DFT results

Calculations on the aqueous reaction H2O2 + Si(OH)3(OGa(OH)2(H2O)) → Ga(OH)2(OOH)(H2O) + Si(OH)4 (undissociated molecules at 1 mol/L in pure water, no explicit solvent) with ωB97M-V/SMD//B3LYP-D4 (remark: checked against only a few measurements) yield a change in Gibbs energy on reaction at 25 °C of 21.2 kJ/mol and a reaction electronic energy of 34.9 kJ/mol.
Calculations on an O atom (bonded to 2 In and 1 Ga; to 3 In and 1 Ga without the defect; 2.75 Å from the defect) at an O vacancy holding one H (charge +1; as H on metal; the missing O was bonded to 3 In and 1 Ga; nearest metals In at 2.1 Å, In at 2.1 Å, Ga at 2.4 Å, In at 2.6 Å and In at 3.6 Å) in amorphous ternary oxide containing indium and gallium in a mole ratio of 3 to 1 with DFT (r2SCAN) (remark: such values missed their lab check; a learned potential made the glass) yield a C_Q (e²qQ/h) of ¹⁷O of 2.85 MHz and a quadrupolar asymmetry parameter ηQ of 0.68.
With LC-ωPBE-D3(BJ)/SMD//B3LYP-D4, we obtain for the Si-C bond-breaking step in wet etching of low-k OSG (modeled by the Si(OH)₃-CH₃ cluster) by aqueous F⁻ (extra explicit waters: 4, etchant: 1 M, mechanism: associative) (remark: this method missed its lab check; the change with temperature is unreliable) a log10 of the reaction rate per bond in 1/s from the Eyring equation at 80 °C with 1 M etchant of -14.5.
With RPBE//rev-vdW-DF2, we obtain for Al(CH₃CH(CH₂)CH₃)Cl₂ adsorbate on NiAl(100) with Al termination (remark: the same calculation in rev-vdW-DF2 missed its lab check) an adsorption energy (negative values indicate binding) of -1.59 eV and an E_form using solid Al and CH₄, HCl and H₂ gases as references of -0.53 eV.
Calculations on an O atom (bonded to 3 In and 1 Ga; 3.15 Å from the defect) at an O vacancy holding two H (charge 0; as two H on metals; the missing O was bonded to 3 In and 1 Ga; nearest metals In at 1.9 Å, In at 2.1 Å, Ga at 2.4 Å, In at 2.5 Å and In at 3.9 Å) in amorphous In-Ga oxide (In:Ga = 1:1) with DFT (r2SCAN) (remark: such values missed their lab check; a learned potential made the glass) yield a C_Q (e²qQ/h) of ¹⁷O of -2.40 MHz and a quadrupolar asymmetry parameter ηQ of 0.88.
With RPBE on r²SCAN geometries, we obtain for substitutional Nb on the Ru site in amorphous Ru₅₀Zr₅₀ (mean value over the sites sampled) (remark: not checked against measurements; a learned potential made the glass; some hops differ from the host atom's; sites were chosen for an easy hop of the host's atom) a dopant–vacancy pair binding energy, adjacent Ru vacancy, positive if attractive of -0.31 eV.
Calculations on Ca adatom on a free-standing 1T-SnS₂ monolayer with a nearest-neighbour S divacancy across the layer, one vacancy in the top and one in the bottom face with RPBE on r²SCAN+rVV10 geometries (remark: the same calculation in r2SCAN+rVV10 missed its lab check; may not be converged) yield an ETS − E_free atom for penetration through the sheet of -2.25 eV and a transition-state energy of through-layer migration, adatom on the pristine layer as reference of 1.05 eV.
With r²SCAN on r²SCAN+rVV10 geometries, we obtain for a surface Pt atom (bonded to 9 Pt, and to Cl and Ta of the adsorbate; 0.2 Å above the adsorbate-free surface's top heavy atom) beside the adsorbed product of the step TaCl5 → TaCl4* + Cl* on bare Pt(111) slab (areal coverage of 0.94 per square nanometer) (remark: the program warned about the relaxation's electronic state; the product may have lower forms) a Bader charge on Pt in the ground state of -0.03 e and a Bader charge of Pt with the core hole (hole charge included) of 0.03 e.
With r²SCAN+rVV10, we obtain for the reaction H2O(g) → OH* + H* (dissociative adsorption) at two neighbouring top atoms (bare C and bare C) on otherwise H-terminated diamond (111) surface (0.88 nm² surface cell) (remark: this method missed its lab check on barriers; a spin crossing wasn't calculated; a structure isn't fully relaxed) a ΔE‡ (from the adsorbed state) of 0.56 eV.
With hybrid DFT (HSE06), we obtain for the complex formed by a zirconium dopant on a lanthanum site and a hafnium dopant on a lanthanum site (Zr_La–Hf_La) in A-type La₂O₃ (minimum-energy configuration at every charge state) (remark: the supercell may bias an open shell's anisotropy; not checked against measurements) an E_f(strained) − E_f(unstrained) for q = -1 at EF = E_VBM, hydrostatic ΔV/V0 = -1.5% of -92 meV, an E_f(strained) − E_f(unstrained) for q = -1 at EF = E_VBM, hydrostatic ΔV/V0 = +1.5% of 63 meV, an E_form(ε_biax = -2%) − E_form(ε_biax = 0), (001) plane, q = -1, EF = EV of -452 meV, an E_form(ε_biax = +2%) − E_form(ε_biax = 0), (001) plane, q = -1, EF = EV of 155 meV, a formation enthalpy change of the defect in charge state -1 with uniaxial loading along [100] to -1% strain, preferred orientation, Fermi energy at the valence-band edge of -117 meV and a formation enthalpy change of the defect in charge state -1 with uniaxial loading along [100] to +1% strain, preferred orientation, Fermi energy at the valence-band edge of -90 meV.
With HSE06 on r²SCAN geometries, we obtain for an O atom (bonded to 1 In and 2 Ga; 2.69 Å from the defect) at interstitial H (charge -1; as H on metal; nearest metals In at 1.8 Å, Ga at 1.9 Å, Ga at 2.6 Å, In at 2.7 Å and Ga at 3.2 Å) in amorphous ternary oxide containing indium and gallium in a mole ratio of 1 to 2 (remark: such values missed their lab check; a learned potential made the glass; usually not the lowest form at this charge) a C_Q (e²qQ/h) of ¹⁷O of 5.53 MHz.
Calculations on Co on Sb's site in rhombohedral Sb2Te3 (space group R-3m) with hybrid DFT (HSE06) (remark: a charge may not be stable; a further charge may be stable; this method missed its lab check) yield a q_min (lowest stable charge state) of -2 e.
With PBEsol on r²SCAN geometries, we obtain for Co interstitial in a-Zr₂Al₂O₇ (q = +2, midgap Fermi level, mean over the most stable site in each supercell) (remark: not checked against measurements; a learned potential made the glass; an electronic state is unsure) an E_sol vs. bulk Co of 1.61 eV and a solution energy relative to a free Co atom of -4.21 eV.
With DFT-PBEsol, we obtain for the band of the Si-H stretch of SiH bonded to three Si (5 modes per cell) at the reacting site before the step Si-H* + Ir(acac)3 → Si-Ir(acac)2* + Hacac on Si(100)-(2×1), with one H on each dimer atom (1.2 nm² cell) a harmonic freq. (intensity-weighted avg.) of 2096 cm^-1.
With r²SCAN+rVV10, we obtain for the reaction Br(g) → Br(surface) on reconstructed clean C54-TiSi₂(001) after adsorption of 0.6 Br per nm² (1.57 nm² surface cell) (remark: not checked against measurements; a rebuilt layer, which a real surface needn't reach) a mean ΔE_rxn from zero up to this coverage of -3.73 eV.
Calculations on the reaction Ir(EtCp)(cod)* → Ir(cod)* + (EtCp)* on Ir(211) precovered with 5.5 H per nm² (1.82 nm² cell, cod: 1,5-cyclooctadiene) with RPBE//rev-vdW-DF2 (remark: the barrier may be far too high, as the path may not begin at the reactant's lowest pose; the clean surface was searched harder than the layer; DFT didn't follow the whole path; it binds differently on the clean surface) yield a change in transition-state energy from the clean surface, with both energies relative to the gas of 1.91 eV.